With r2SCAN+rVV10, we obtain for the reaction In-O + H2 → In-H + H-O of one molecule with one In-O bond in InGaZnO4 with an amorphous structure (at one 2.2 Å bond picked for a low transition state, with the attacked In bonded to 5 O, and the leaving O to 2 Zn and 2 In at angles of 103°, 104° and 105° to the bond, at the transition state) (remark: a learned potential made the glass; other bonds change too; reducing the cations instead may be far more favourable) a r(In_attacked–O_leaving) of 3.81 Å, a distance between the attacked In and the attacking H of the molecule of 2.03 Å, a distance of the transferred hydrogen from the incoming molecule's attacking hydrogen of 0.80 Å and a leaving O–transferred H separation of 1.62 Å.